formula & space group & system & functional & mean interatomic distance between titanium and its 7 nearest neighbouring atoms [angstrom] & mean interatomic distance between vanadium and its 7 nearest neighbouring atoms [angstrom] \\
\hline
TiVB2 & P21/c & 2 + 2 superlattice & DFT (r2SCAN) & 2.328 & 2.308 \\